Computed values

- MgZn2S3 (space group Cmc21, orthorhombic): QSGW with the vertex QP energy gap at the vertex-corrected QSGW level 4.69 eV, minimum direct band gap from QSGW with vertex corrections 4.69 eV
- AgMg2GaSe4 (space group I-42m, tetragonal): QSGW with the vertex QP energy gap at the vertex-corrected QSGW level 3.24 eV, minimum direct band gap from QSGW with vertex corrections 3.24 eV